DFT results

compound & space group & system & theory & remark & result \\
\hline
3C-SiC & F-43m & B on Si's site next to a vacancy of Si, 3C polytype, charge -1, spin 1, about Cs symmetry, nucleus: C with 1 B at 1.79 Å and 3 Si at 1.88 Å, 6.25 Å from the atom with the most spin & PBEsol on HSE06 geometries & the ground state is unsure; may be spin-contaminated & isotropic ¹³C hyperfine coupling constant -6.73 MHz; axial component b of the carbon-13 hyperfine tensor (A∥ = a + 2b) -0.80 MHz; spin density integrated over the atom's Voronoi cell -0.019 electrons \\
diamond (C) & - & tin–boron defect pair (Sn_C–B_C), charge 0, spin 1/2, about C3v symmetry, nucleus: C with 3 C at 1.50 to 1.51 Å and 1 Sn at 1.89 Å, 3.16 Å from the atom with the most spin, mean of 3 alike & HSE & - & isotropic ¹³C hyperfine coupling constant 5.15 MHz; axial component b of the carbon-13 hyperfine tensor (A∥ = a + 2b) 3.92 MHz; spin density integrated over the atom's Voronoi cell 0.029 electrons; s-orbital spin population in the atom's PAW sphere 0.001 electrons; spin-up minus spin-down p occupation in the atom's PAW sphere 0.018 electrons \\
monoclinic ZrO₂ & P2₁/c, #14 & magnesium–carbon defect pair (Mg_Zr–C_O), charge +1, spin 1/2, on the O site with 3 Zr at a mean 2.09 Å, about C1 symmetry, nucleus: C with 2 O at 1.36 to 1.40 Å, 1 Mg at 2.10 Å and 1 Zr at 2.36 Å, part of the defect and with the most spin & PBEsol on HSE06 geometries & this charge is never the stable one & isotropic ¹³C hyperfine coupling constant 53.5 MHz; axial component b of the carbon-13 hyperfine tensor (A∥ = a + 2b) 54.6 MHz; spin density integrated over the atom's Voronoi cell 0.486 electrons \\